Within AM05, SnPb3Se4 [Pm-3m] is found to have a mixing energy relative to PbSe and SnSe in the Fm-3m structure of 5.605 meV per atom.
SnPbSe2 [P4/mmm, No. 123] was studied in DFT-LDA (remark: doubtful: it includes the strain energy of another functional's geometry), where its mixing energy relative to PbSe and SnSe in the Fm-3m structure equals 3.205 meV per atom.